First-principles data

We ran r²SCAN on Y4Pt2Ag (R-3m) and found that its enthalpy of formation is -0.86 eV per atom.

When CoGaGe (Pnma) is calculated with r²SCAN, the L* is 73, the a* (CIELAB colour) is 1, the yellowness (b*) is 2 and the colour coordinate C* (CIELAB) is 3.

We ran r2SCAN shifted to the HSE06 gap on Sr2GaSbO6 (P21/c) and found that its lowest photon energy with direct absorption coefficient α_dir ≥ 1 μm⁻¹ is 3.80 eV, its computed onset–gap separation (E_onset − E_gap) is 0.55 eV, its lowest photon energy with direct absorption coefficient α_dir ≥ 10 μm⁻¹ is 4.68 eV, its α at 589 nm (direct transitions only) is 0.00 per μm and its maximum theoretical PV efficiency for a 0.5-micrometer-thick absorber (direct absorption only) is 0.3 %.

When Ra2MgUO6 (Fm-3m) is calculated with r2SCAN shifted to the HSE06 gap + SOC, the lowest photon energy with direct absorption coefficient α_dir ≥ 10 μm⁻¹ is 4.94 eV, the α at 589 nm (direct transitions only) is 0.00 per μm and the maximum theoretical PV efficiency for a 0.5-micrometer-thick absorber (direct absorption only) is 0.5 %.

We ran r2SCAN+rVV10 on K2CdGeBr6 (R3) and found that its NN Cd–Br separation is 2.74 Å, its NN Ge–Br separation is 2.75 Å and its NN K–Br separation is 3.24 Å.

We ran r²SCAN on Ir5ZnGa4 (P4/mmm) and found that its incompressibility is 245 GPa.

When K3SmSi2O7 (P63/mcm) is calculated with r²SCAN (remark: 4f levels left out), the pressure coefficient of the band gap dE_g/dP is 26.1 meV/GPa, the computed V(dE_g/dV) is -2.41 eV, the computed V(∂E_g^dir/∂V) is -2.41 eV and the hydrostatic bulk modulus is 92.4 GPa.

We ran r²SCAN on K2ZrAs2O6 (P-3m1) and found that its cell volume per atom is 17.7 Å3/atom.